Calculated properties

[r²SCAN] monoclinic ordered BaPt₃Sb₀.₅P₀.₅ in C2/m: imaginary part of the interband dielectric function at 3 eV = 10, imaginary part of the interband dielectric function at 5 eV = 5.3
[r²SCAN] tetragonal Ni₆IrPd intermetallic in P4/mmm: imaginary part of the interband dielectric function at 0.5 eV = 108, imaginary part of the interband dielectric function at 0.75 eV = 58, imaginary part of the interband dielectric function at 1 eV = 44, imaginary part of the interband dielectric function at 1.25 eV = 39, imaginary part of the interband dielectric function at 1.5 eV = 32, imaginary part of the interband dielectric function at 2 eV = 26
[r²SCAN] tetragonal Ca₃Mg₂ intermetallic in P4/mbm: imaginary part of the interband dielectric function at 0.5 eV = 69, imaginary part of the interband dielectric function at 0.75 eV = 50, imaginary part of the interband dielectric function at 1 eV = 18, imaginary part of the interband dielectric function at 1.25 eV = 8.5, imaginary part of the interband dielectric function at 1.5 eV = 5.0, imaginary part of the interband dielectric function at 2 eV = 3.1
[r²SCAN+rVV10] monoclinic MoHS in P2₁/m: imaginary part of the interband dielectric function at 3 eV = 8.2, imaginary part of the interband dielectric function at 5 eV = 7.4
[r²SCAN] cubic vanadium iridium germanide V₆IrGe in Pm3̄: imaginary part of the interband dielectric function at 0.5 eV = 109, imaginary part of the interband dielectric function at 0.75 eV = 47, imaginary part of the interband dielectric function at 1 eV = 57, imaginary part of the interband dielectric function at 1.25 eV = 59, imaginary part of the interband dielectric function at 1.5 eV = 51, imaginary part of the interband dielectric function at 2 eV = 33
[r²SCAN] rhombohedral ScCu₉Ga₂ intermetallic in R3̄m: imaginary part of the interband dielectric function at 3 eV = 10, imaginary part of the interband dielectric function at 5 eV = 6.3
[r²SCAN] tetragonal BaZn₃Al₄ intermetallic in P4/mmm: imaginary part of the interband dielectric function at 3 eV = 20, imaginary part of the interband dielectric function at 5 eV = 3.4
[r²SCAN] orthorhombic titanium niobium phosphide TiNb₂P in Cmcm: imaginary part of the interband dielectric function at 3 eV = 19, imaginary part of the interband dielectric function at 5 eV = 10
[r²SCAN] orthorhombic HfZr₂Rh intermetallic in Cmcm: imaginary part of the interband dielectric function at 0.5 eV = 87, imaginary part of the interband dielectric function at 0.75 eV = 60, imaginary part of the interband dielectric function at 1 eV = 45, imaginary part of the interband dielectric function at 1.25 eV = 40, imaginary part of the interband dielectric function at 1.5 eV = 34, imaginary part of the interband dielectric function at 2 eV = 25
[r²SCAN] tetragonal Zr₈Pd₃Zn intermetallic in P4/mmm: imaginary part of the interband dielectric function at 0.5 eV = 56, imaginary part of the interband dielectric function at 0.75 eV = 40, imaginary part of the interband dielectric function at 1 eV = 40, imaginary part of the interband dielectric function at 1.25 eV = 31, imaginary part of the interband dielectric function at 1.5 eV = 32, imaginary part of the interband dielectric function at 2 eV = 27
[r²SCAN] orthorhombic TiNiRuRh intermetallic in Pmmm: imaginary part of the interband dielectric function at 0.5 eV = 55, imaginary part of the interband dielectric function at 0.75 eV = 49, imaginary part of the interband dielectric function at 1 eV = 46, imaginary part of the interband dielectric function at 1.25 eV = 48, imaginary part of the interband dielectric function at 1.5 eV = 41, imaginary part of the interband dielectric function at 2 eV = 44
[r²SCAN] monoclinic Sc₄RhPt₅ intermetallic in C2/m: imaginary part of the interband dielectric function at 3 eV = 13, imaginary part of the interband dielectric function at 5 eV = 13
[r²SCAN+rVV10] orthorhombic ZrSnSe₃S in Pmn2₁: imaginary part of the interband dielectric function at 3 eV = 6.3, imaginary part of the interband dielectric function at 5 eV = 12
[r²SCAN+rVV10] La3Te5 in P63/mcm: imaginary part of the interband dielectric function at 0.5 eV = 0.04, imaginary part of the interband dielectric function at 0.75 eV = 0.26, imaginary part of the interband dielectric function at 1 eV = 0.30, imaginary part of the interband dielectric function at 1.25 eV = 0.41, imaginary part of the interband dielectric function at 1.5 eV = 1.2, imaginary part of the interband dielectric function at 2 eV = 3.7
[r²SCAN] orthorhombic La₃Pd₃Al₈ intermetallic in Immm: imaginary part of the interband dielectric function at 3 eV = 12, imaginary part of the interband dielectric function at 5 eV = 8.1
[r²SCAN+rVV10] monoclinic barium platinum antimonide Ba₂Pt₂Sb in C2/c: imaginary part of the interband dielectric function at 3 eV = 10, imaginary part of the interband dielectric function at 5 eV = 7.6
[r²SCAN] tetragonal lanthanum zirconium germanide LaZrGe in I4/mmm: imaginary part of the interband dielectric function at 3 eV = 13, imaginary part of the interband dielectric function at 5 eV = 8.1
[r²SCAN] trigonal AgZn₇Al₄ intermetallic in P3̄m1: imaginary part of the interband dielectric function at 0.5 eV = 143, imaginary part of the interband dielectric function at 0.75 eV = 113, imaginary part of the interband dielectric function at 1 eV = 112, imaginary part of the interband dielectric function at 1.25 eV = 75, imaginary part of the interband dielectric function at 1.5 eV = 47, imaginary part of the interband dielectric function at 2 eV = 20
[r²SCAN] orthorhombic yttrium rhodium silicide YRhSi in Pnma: imaginary part of the interband dielectric function at 3 eV = 12, imaginary part of the interband dielectric function at 5 eV = 7.4
[r²SCAN] trigonal SrAu₂ZnGa₂ intermetallic in P3̄m1: imaginary part of the interband dielectric function at 0.5 eV = 24, imaginary part of the interband dielectric function at 0.75 eV = 32, imaginary part of the interband dielectric function at 1 eV = 24, imaginary part of the interband dielectric function at 1.25 eV = 20, imaginary part of the interband dielectric function at 1.5 eV = 17, imaginary part of the interband dielectric function at 2 eV = 18
[r²SCAN] Ba2Ag5In5 in Pmmm: imaginary part of the interband dielectric function at 0.5 eV = 101, imaginary part of the interband dielectric function at 0.75 eV = 50, imaginary part of the interband dielectric function at 1 eV = 32, imaginary part of the interband dielectric function at 1.25 eV = 27, imaginary part of the interband dielectric function at 1.5 eV = 22, imaginary part of the interband dielectric function at 2 eV = 18
[r²SCAN] hexagonal V₄AlC₂P in P6̄m2: imaginary part of the interband dielectric function at 3 eV = 15, imaginary part of the interband dielectric function at 5 eV = 14
[r²SCAN] TaPd5Al2 in I4/mmm: imaginary part of the interband dielectric function at 0.5 eV = 20, imaginary part of the interband dielectric function at 0.75 eV = 26, imaginary part of the interband dielectric function at 1 eV = 25, imaginary part of the interband dielectric function at 1.25 eV = 23, imaginary part of the interband dielectric function at 1.5 eV = 21, imaginary part of the interband dielectric function at 2 eV = 34
[r²SCAN] rhombohedral CaCu₉Ag₂ intermetallic in R3̄m: imaginary part of the interband dielectric function at 3 eV = 8.7, imaginary part of the interband dielectric function at 5 eV = 3.5
[r²SCAN] monoclinic Sc₂Ni₂Ga₃ intermetallic in C2/m: imaginary part of the interband dielectric function at 0.5 eV = 57, imaginary part of the interband dielectric function at 0.75 eV = 42, imaginary part of the interband dielectric function at 1 eV = 37, imaginary part of the interband dielectric function at 1.25 eV = 31, imaginary part of the interband dielectric function at 1.5 eV = 20, imaginary part of the interband dielectric function at 2 eV = 16
[r²SCAN] tetragonal strontium scandium nickel arsenide Sr₂ScNi₃As₄ in P4̄m2: imaginary part of the interband dielectric function at 3 eV = 9.7, imaginary part of the interband dielectric function at 5 eV = 8.9
[r²SCAN] Mg2ZrCu9 in R-3m: imaginary part of the interband dielectric function at 0.5 eV = 174, imaginary part of the interband dielectric function at 0.75 eV = 79, imaginary part of the interband dielectric function at 1 eV = 42, imaginary part of the interband dielectric function at 1.25 eV = 30, imaginary part of the interband dielectric function at 1.5 eV = 20, imaginary part of the interband dielectric function at 2 eV = 14
[r²SCAN] orthorhombic PtZnAl intermetallic in Cmcm: imaginary part of the interband dielectric function at 0.5 eV = 54, imaginary part of the interband dielectric function at 0.75 eV = 30, imaginary part of the interband dielectric function at 1 eV = 17, imaginary part of the interband dielectric function at 1.25 eV = 12, imaginary part of the interband dielectric function at 1.5 eV = 7.5, imaginary part of the interband dielectric function at 2 eV = 5.6
[r²SCAN] tetragonal yttrium germanide Y₂Ge₃ in P4/mbm: imaginary part of the interband dielectric function at 0.5 eV = 62, imaginary part of the interband dielectric function at 0.75 eV = 42, imaginary part of the interband dielectric function at 1 eV = 39, imaginary part of the interband dielectric function at 1.25 eV = 32, imaginary part of the interband dielectric function at 1.5 eV = 32, imaginary part of the interband dielectric function at 2 eV = 23
[r²SCAN+rVV10] Y3Te2Se in I4/mmm: imaginary part of the interband dielectric function at 0.5 eV = 23, imaginary part of the interband dielectric function at 0.75 eV = 14, imaginary part of the interband dielectric function at 1 eV = 19, imaginary part of the interband dielectric function at 1.25 eV = 14, imaginary part of the interband dielectric function at 1.5 eV = 11, imaginary part of the interband dielectric function at 2 eV = 4.1
[r²SCAN] tetragonal Mg₂ZnAl₉ intermetallic in P4/mmm: imaginary part of the interband dielectric function at 3 eV = 7.1, imaginary part of the interband dielectric function at 5 eV = 1.3
[r²SCAN] orthorhombic MgCuIn intermetallic in Pnma: imaginary part of the interband dielectric function at 0.5 eV = 75, imaginary part of the interband dielectric function at 0.75 eV = 53, imaginary part of the interband dielectric function at 1 eV = 41, imaginary part of the interband dielectric function at 1.25 eV = 38, imaginary part of the interband dielectric function at 1.5 eV = 22, imaginary part of the interband dielectric function at 2 eV = 9.5